First-principles data

wurtzite aluminum nitride [P6_3mc], Au incorporated on the Al sublattice (Au_Al), net magnetization 1 μB (q = -1), 0 μB (q = -2) by HISS (remark: such values missed their lab check) => Franck–Condon relaxation energy in charge state -1 after a vertical transition from charge state -2 0.73 eV, Huang–Rhys factor in charge state -1, starting from the geometry of charge state -2 23, energy of the effective phonon mode at charge -1, 1D configuration coordinate for the -1/-2 transition 25 meV, Franck–Condon relaxation energy in charge state -2 after a vertical transition from charge state -1 0.78 eV, Huang–Rhys factor in charge state -2, starting from the geometry of charge state -1 26, energy of the effective phonon mode at charge -2, 1D configuration coordinate for the -1/-2 transition 24 meV
α-Al2O3 [R-3c], Cl on O's site next to N on O's site, charge +1, spin 1/2, about C1 symmetry, nucleus: Al with 5 O at 1.85 to 2.00 Å and 1 N at 1.91 Å, 1.91 Å from the atom with the most spin by PBEsol on HSE06 geometries => quadrupole coupling constant CQ(²⁷Al) -5.62 MHz, N↑ − N↓ in the atom's Voronoi cell 0.004 electrons
monoclinic hafnium oxide [P2_1/c], Lu incorporated on the Hf sublattice neighboring Sc incorporated on the Hf sublattice (Lu_Hf–Sc_Hf), charge -1, spin 1/2, about C1 symmetry, nucleus: O with 2 Hf at 2.00 to 2.09 Å and 1 Lu at 2.14 Å, 2.88 Å from the atom with the most spin by PBEsol on HSE06 geometries (remark: this charge is never the stable one) => isotropic ¹⁷O hyperfine constant A_iso -4.25 MHz, electron–nuclear dipolar coupling constant T for ¹⁷O (A∥ = A_iso + 2T) -7.05 MHz, ¹⁷O NQCC 1.13 MHz, N↑ − N↓ in the atom's Voronoi cell 0.044 electrons
a-InGaZnO4 with OH coverage of 6.9 nm⁻², surface In atom (bonded to 5 O; 3.8 Å below the adsorbate-free surface's top heavy atom) beside the adsorbed product of the step O-H* + O-AlMeCl* → (O)2AlCl* + CH4 (earlier: AlMe2Cl monomer binds at O-H and loses Me as CH4), coverage = 0.86/nm2 by r2SCAN ΔSCF on r2SCAN+rVV10 geometries (remark: its lab check passed, but had no case like this; one small patch, and a learned potential made the glass; the surface is metastable, as it has a lower form; the product may have lower forms) => XPS chemical shift of In 3d5/2 from the substrate component 0.22 eV, initial-state contribution to the In 3d5/2 core-level shift relative to the substrate peak 0.19 eV, ΔBE_final(In 3d5/2) vs. substrate peak 0.03 eV
*CHCHCHCHCH → *CHCHCHCHC + *H over Pt(111) by RPBE//rev-vdW-DF2 (remark: not checked against measurements) => ΔE of reaction with adsorbates at infinite separation -0.02 eV
Cu replacing Ga near the interface of an amorphous Al2O3 layer on amorphous InGaZnO4, depth in a-InGaZnO4 = 1.9 Å, relative to interface 1 by DFT-HSE06 (remark: one site in one model; a metastable level; includes a wider rearrangement of the stack; involves a charge at which the stack's own anions bond to each other; its depth differs with its charge) => defect level (+2/+1) above EV of a-InGaZnO4 1.35 eV
hydroxylated α-cristobalite SiO2(101) (single silanols, 4.9 OH/nm²), band of the Hf-Cl stretch of Cl bonded to Hf (the higher in wavenumber of 2 such; one mode per cell) at the reacting site after the step O-HfCl3* + MeOH → O-HfCl2(OMe)* + HCl (earlier: HfCl4 binds at O-H and loses Cl as HCl), 1.6 nm² per periodic cell by DFT-PBEsol (remark: such values missed their lab check in r2SCAN+rVV10; the product may have lower forms; less sure, as it couples to atoms that were held) => ω_harm 368 cm-1
Ga at the Cu(111)/TiN(111) coincidence interface with N-terminated TiN, solute coverage 1 atom per 0.66 nm², 4:3 coincidence cell, 30° rotation, TiN strained -2.4% and -2.4% by RPBE (remark: the same calculation in r2SCAN missed its lab check; an idealized interface, with no sites tried inside the TiN) => Δ(2γ_int) per solute atom in the Rice-Wang model, solute on the Cu fracture surface (negative = embrittling) -0.38 eV
Sn silicate Sn-O scission by HF2⁻ (Sn(OH)3-OSi(OH)3 cluster, aqueous phase), 3 added explicit waters, c(etchant) = 1 mol/L, via initial addition of the new group to the metal by ωB97M-V/SMD//B3LYP-D4 (remark: this method missed its lab check; includes the metal's uptake of water; the metal may hold too few waters; forms with a further bridge, which can be much lower, were left out) => Gibbs free energy of association of the separated reactants into the reactant complex at 25 °C -55.8 kJ mol⁻¹, ΔG(TS2) vs. separated reactants (Sn–F formation, 2 H transfers, 25 °C) -35.5 kJ mol⁻¹, ΔG of the second intermediate vs. separated reactants (bond intact, new ligand other than H2O on the metal, 25 °C) -77.4 kJ mol⁻¹, ΔG(TS3, Sn–O cleavage) vs. separated reactants at 25 °C -58.0 kJ mol⁻¹
cubic gallium phosphide, Zn incorporated on the Ga sublattice neighboring a vacancy on the P sublattice (Zn_Ga–V_P), charge +1, spin 1/2, about C3v symmetry, nucleus: Ga with 4 P at 2.36 to 2.39 Å, 3.68 Å from the atom with the most spin, mean of 6 alike by DFT-HSE06 (remark: this charge is never the stable one) => N↑ − N↓ in the atom's Voronoi cell 0.007 electrons, s-projected spin magnetization within the atom's PAW sphere 0.002 electrons, Np↑ − Np↓ in the atom's PAW sphere 0.003 electrons, d contribution to the site's PAW-sphere spin magnetisation 0.001 electrons
gaseous Co(acac)(CO), name: (acetylacetonato)(carbonyl)cobalt by r2SCAN-D4//ωB97X-D3(BJ) (remark: the singlet is spin-contaminated, so the true gap is probably about twice this) => singlet–triplet splitting ΔEST (singlet minus triplet, no ZPE) 0.56 eV
Ga7AlAs8 [F-43m], Cd on Al's site, an ordered alloy, with the pure elements as reservoirs by rev-vdW-DF2 with HSE06 band edges (remark: not checked against measurements) => formation energy (EF = Eg/2) 1.31 eV, most stable charge state with the Fermi level at midgap -1 e